Calculations on Cu at the Ge position in cristobalite-like germanium(IV) selenide (space group I-42d, no. 122) with r2SCAN+rVV10 (remark: this charge state isn't settled) yield a distance from the Cu atom to its nearest neighbour, Se (charge 0) of 2.29 Å, a displacement of the Cu atom from the lattice site (charge 0) of 1.09 Å, a distance from the Cu atom to its nearest neighbour, Se (charge -1) of 2.33 Å and a displacement of the Cu atom from the lattice site (charge -1) of 0.22 Å.